Calculated properties

compound  case  theory  remark  result
Ge2H6 adsorbed on hydroxylated α-Al2O3(0001), with 15.3 bridging OH per nm²  coverage 0.73 per nm², intact  r2SCAN+rVV10  not checked against measurements  electronic adsorption energy ΔE$_{ads}$, exothermic negative -0.40 eV
Ta(NMe2)5 adsorbed on bare Ir(111)  undissociated, 0.98 molecules/nm²  r2SCAN+rVV10  this method missed its lab check; partly dissociated, with a bond stretched by over 18%  electronic adsorption energy ΔE$_{ads}$, exothermic negative -2.14 eV
Hf(OiPr)4 adsorbed on Si(100)-(2×1), with one OH and one H on each dimer, and every OH on the same side of the row  coverage 0.42 per nm², intact  ωB97M-V//r2SCAN+rVV10  not checked against measurements; counts from the monomer, though the vapour can be largely dimers  electronic adsorption energy ΔE$_{ads}$, exothermic negative -1.50 eV
EtOH adsorbed on fluorinated monoclinic ZrO2(-111), with 18.0 F per nm²  undissociated, 0.75 molecules/nm²  rev-vdW-DF2//r2SCAN+rVV10  not checked against measurements; the surface is metastable, as it has a lower form; a bond of the surface opens  electronic adsorption energy ΔE$_{ads}$, exothermic negative -1.20 eV
SiCl3CH3 adsorbed on Si-terminated ZrSi2(021) (axes c < a < b)  -  rev-vdW-DF2  this method missed its lab check  adsorbate binding energy (negative = attractive) -0.40 eV; E$_f$ (vs. CH$_4$(g), SiH$_4$(g), HCl(g), H$_2$(g)) -2.78 eV
SiCl$_4$ adsorbate on the clean (110) surface of copper  undissociated, 0.93 molecules/nm²  r2SCAN+rVV10  this method missed its lab check; at best metastable, as a reacted form is lower in r2SCAN+rVV10  electronic adsorption energy ΔE$_{ads}$, exothermic negative -0.64 eV
C$_2$H$_2$ on C/Rh(111) at an C precoverage of 4.0 atoms/nm²  1.01 nm² surface supercell  rev-vdW-DF2  this method missed its lab check on clean surfaces  adsorbate binding energy (negative = attractive) -2.54 eV; ΔE$_{ads}$ relative to the clean surface (positive = weaker adsorption) 0.32 eV
adsorbed CH$_3$NCH$_2$ on β-phase Mo$_2$N(001) with a mixed Mo–N termination  -  rev-vdW-DF2  this method missed its lab check  adsorbate binding energy (negative = attractive) -2.50 eV; formation energy relative to CH$_4$(g), NH$_3$(g) and H$_2$(g) 0.61 eV
Si(nPr)(OMe)3 adsorbed on amorphous SiO2 with 4.1 OH per nm²  undissociated, 0.69 molecules/nm²  RPBE-D3//r2SCAN+rVV10  the same calculation in r2SCAN+rVV10 missed its lab check; one small patch, and a learned potential made the glass; the surface is metastable, as it has a lower form  electronic adsorption energy ΔE$_{ads}$, exothermic negative -1.37 eV
O3 adsorbed on amorphous InGaZnO4 with 6.9 OH per nm²  coverage 0.86 per nm², intact  HSE06-D3//r2SCAN+rVV10  not checked against measurements; one small patch, and a learned potential made the glass; the surface is metastable, as it has a lower form; a bond of the surface opens  electronic adsorption energy ΔE$_{ads}$, exothermic negative -0.69 eV
EtSH adsorbed on fluorinated bixbyite In2O3(111), with 3.4 bridging F per nm²  undissociated, 0.56 molecules/nm²  r2SCAN+rVV10  not checked against measurements  electronic adsorption energy ΔE$_{ads}$, exothermic negative -1.18 eV
CH$_2$ adsorption complex on fully NH-terminated TiN(111), the NH sitting in the following N layer positions  undissociated, 1.08 molecules/nm²  vdW-DF2  not checked against measurements; an idealized termination; at best metastable, as a reacted form is lower in r2SCAN+rVV10  electronic adsorption energy ΔE$_{ads}$, exothermic negative -2.09 eV
CH$_3$CH(CH$_3$)CH$_3$(ads) on Ru(0001)  -  r2SCAN+rVV10//rev-vdW-DF2  the same calculation in rev-vdW-DF2 missed its lab check  adsorbate binding energy (negative = attractive) -0.68 eV; E$_f$ (vs. CH$_4$(g), H$_2$(g)) 1.47 eV
PF$_3$ on O/Mo(110) at an O precoverage of 6.8 atoms/nm²  1.75 nm² surface supercell  rev-vdW-DF2  this method missed its lab check on clean surfaces  adsorbate binding energy (negative = attractive) -1.41 eV
AlHI$_2$ adsorbed on the Al-terminated RuAl(100) surface  -  optB88-vdW//rev-vdW-DF2  the same calculation in rev-vdW-DF2 missed its lab check  adsorbate binding energy (negative = attractive) -2.81 eV; formation energy relative to Al(s), HI(g) and H$_2$(g) -4.44 eV
TiCl$_4$ adsorbate on the clean (111) surface of platinum  undissociated, 0.94 molecules/nm²  rev-vdW-DF2  the same calculation in r2SCAN+rVV10 missed its lab check  electronic adsorption energy ΔE$_{ads}$, exothermic negative -1.46 eV
adsorbed CH$_2$F$_2$ on unpassivated Ge(100) with a p(2×2) buckled-dimer reconstruction  undissociated, 0.78 molecules/nm²  HSE06-D3//r2SCAN+rVV10  the same calculation in r2SCAN+rVV10 missed its lab check  electronic adsorption energy ΔE$_{ads}$, exothermic negative -0.27 eV
trisilylamine adsorbed on fluorinated wurtzite ZnO(10-10), with 11.9 F per nm²  coverage 0.75 per nm², intact  RPBE-D3//r2SCAN+rVV10  not checked against measurements; the surface is metastable, as it has a lower form; a bond of the surface opens  electronic adsorption energy ΔE$_{ads}$, exothermic negative -0.88 eV
CF$_3$COOH/a-HfO$_2$ with 6.7 surface OH groups per nm²  undissociated, 0.84 molecules/nm²  ωB97M-V//r2SCAN+rVV10  not checked against measurements; one small patch, and a learned potential made the glass; at best metastable, as a reacted form is lower in r2SCAN+rVV10; a bond of the surface opens  electronic adsorption energy ΔE$_{ads}$, exothermic negative -1.21 eV
SiMe3(NMe2) adsorbed on bare bixbyite Y2O3(111)  undissociated, 0.52 molecules/nm²  rev-vdW-DF2//r2SCAN+rVV10  not checked against measurements  electronic adsorption energy ΔE$_{ads}$, exothermic negative -1.15 eV
HF adsorbed on hydroxylated hexagonal La$_2$O$_3$(0001) with 10.0 OH per nm²  undissociated, 0.83 molecules/nm²  ωB97M-V//r2SCAN+rVV10  not checked against measurements; one of several forms of this termination; the surface is metastable, as it has a lower form; at best metastable, as a reacted form is lower in r2SCAN+rVV10  electronic adsorption energy ΔE$_{ads}$, exothermic negative -0.96 eV
ZrCp(NMe2)3 adsorbed on amorphous Si3N4 with 4.3 NH2 and 4.3 NH per nm²  undissociated, 0.86 molecules/nm²  rev-vdW-DF2//r2SCAN+rVV10  not checked against measurements; partly dissociated, with a bond stretched by over 18%; one small patch, and a learned potential made the glass; the surface is metastable, as it has a lower form; a bond of the surface opens  electronic adsorption energy ΔE$_{ads}$, exothermic negative -1.39 eV
SiH$_4$ on clean RuO$_2$(110)  undissociated, 0.85 molecules/nm²  r2SCAN+rVV10  this method missed its lab check; the slab's magnetism is unchecked; the slab's magnetism is probably much exaggerated; at best metastable, as a reacted form is lower in r2SCAN+rVV10  electronic adsorption energy ΔE$_{ads}$, exothermic negative -1.02 eV
SiH$_3$I adsorbed on the Si-terminated NiSi$_2$(111) surface  -  RPBE//rev-vdW-DF2  the same calculation in rev-vdW-DF2 missed its lab check  adsorbate binding energy (negative = attractive) 0.17 eV; formation energy relative to SiH$_4$(g), HI(g) and H$_2$(g) -0.44 eV